DFT results

Task: estimate the DFT (LDA) result for the (0001) surface of C40 TaSi2 (P6422) (10.9 Å film).
Answer: work function 4.43 eV
In the lab, TaSi2 (P6222) shows a work function of 4.71 eV (298 K).

Q: What does PET-OMAD-S+D3(BJ) (machine-learned potential) give for a sheet of 1T-HfS2 (P-3m1) (3 layers)?
A: The cleavage energy is 0.70 J/m2.

Q: What does DFT-PBE give for the (010) surface plane of Fe3Ni2 (Fmmm, No. 69) (7.6 Å film)?
A: The magnetic moment is 1.87 μB/atom.

Task: estimate the DFT-PBEsol result for the (10-10) surface of lonsdaleite (C) (P63/mmc) (4.3 Å film, hydrogen-capped).
Answer: computed smallest direct gap 2.550 eV
In the lab, bulk C (diamond) shows a smallest direct gap of 7.3 eV (E0' transition).

Task: estimate the AM05 result for IrPtSi2 (Pmn21, No. 31) (remark: doubtful: the average over energy may be far from the value at the Fermi level itself, and can even change the other way).
Answer: density of states within about 0.4 eV of the Fermi level 0.150 states/eV per atom

Q: What does EAM (force field) give for the (010) surface plane of AgAl3 (C2/m, No. 12) (7.4 Å film)?
A: The surface energy is 1.10 J/m2.

Task: estimate the vdW-DF-cx result for an isolated sheet of BAs (P63/mmc, No. 194) (3 layers).
Answer: electron affinity 5.05 eV

Q: What does DFT-PBE give for As incorporated on the Zn sublattice in Mg2ZnSSe2 (I-4m2, No. 119) (11.1% As)?
A: The net spin moment of the cell is 0.926 μB and the largest spin moment on one atom is 0.283 μB.

Q: What does DFT-PBEsol give for AlIn2Ga9N12 (P31m, No. 157)?
A: The volume is 11.9 Å³/atom.

Task: estimate the HSE06@PBE result for an isolated sheet of In2NCl (Pmn21, No. 31) (1 layer).
Answer: electron affinity 4.26 eV

Task: estimate the r2SCAN+D3(BJ) result for Sb incorporated on the Se sublattice (site 1 of 4) in NbMo3S4Se4 (Pm, No. 6) (25% Sb).
Answer: density of states within about 0.4 eV of the Fermi level 0.239 states/eV per atom

Q: What does RPBE give for Si incorporated on the P sublattice in B1 InP (1 in 16) (remark: doubtful: it includes the strain energy of another functional's geometry)?
A: The substitution energy is 0.96 eV.

Q: What does DFT-PBEsol give for HfTiC (Cmmm, No. 65)?
A: The formation energy is -0.69 eV/atom.

Q: What does DFT-PBEsol give for the (11-20) surface plane of NiHg2CdPb2 (R-3m, No. 166) (7.0 Å film)?
A: The work function is 4.04 eV.

Task: estimate the DFT-PBE result for Sb substituting for Si in Ge3SiO8 (Cmmm) (1 in 4).
Answer: lattice constant a 6.323 Å, lattice constant b 6.344 Å, lattice constant c 5.805 Å, mean distance from the doped site to its 6 nearest neighbours 2.011 Å and change in volume per atom 4.390 %

Task: estimate the PW91 result for the (100) surface plane of NiSi (Pmmn, No. 59) (9.0 Å film).
Answer: work function 4.81 eV
As measured, NiSi (Pnma) has a work function of 4.82 eV.